DFT results

GaBr₃ in P2₁/c, no. 14 | r2SCAN+D4 | formation energy -0.92 eV atom⁻¹ [experiment: GaBr3 (phase not stated): formation enthalpy = -367 kJ/mol (298 K)]
IrSn₂KS₆ in P6₃/mcm, no. 193, without spin polarization | DFT (PBE) | V/N 28.4 Å^3/atom
Lu3TaO7 in C2221 | an optimally tuned hybrid with spin-orbit coupling | calculated band gap Eg 5.91 eV
UThSb₂As₂ in I4/mmm, no. 139 | r2SCAN+rVV10 | V/N 25.6 Å^3/atom
Sc2Zr2O7 in Cm | DFT (r2SCAN) | formation energy -3.75 eV atom⁻¹
CsPtPb in F-43m | DFT (r2SCAN) | formation energy -0.21 eV atom⁻¹
WGa₂PtO₆ in Cmmm, no. 65 | DFT (r2SCAN) | formation energy -1.57 eV atom⁻¹
CaSm3Be in Pm-3m | DFT (r2SCAN) (remark: 4f moments left out) | site magnetic moment (max.) 0.12 Bohr magnetons | net magnetization 0.08 T | magnitude of the spin polarisation P at the Fermi energy 8 % | energy gain of the FM state over the most stable alternative spin configuration 24 meV per magnetic atom
YCs₂F₅ in P4/mmm, no. 123 | hybrid DFT (HSE06) | calculated lowest direct bandgap 8.21 eV
RhNa₃F₆ in P2₁/c, no. 14 | DFT (PBEsol) | V/N 12.7 Å^3/atom
Ga₄CoMn in P4₂/mmc, no. 131 | DFT (r2SCAN) | density 7.08 g/cm3 | energy relative to competing phases 99 meV per atom | cohesive energy 3.32 eV atom⁻¹ | D(EF) 0.51 per eV per atom
Cs2Rb2KF5 in P42/m | DFT (PBEsol) | V/N 23.2 Å^3/atom